DFT results

[vdW-DF-cx] CsRbO (space group C2/m): calculated smallest direct band-gap energy Eg,dir = 0.93 eV
[hybrid DFT (HSE06)] Mg2ZnN2 (space group Pnnm): calculated smallest direct band-gap energy Eg,dir = 2.42 eV, ρ_calc = 3.63 g/cm3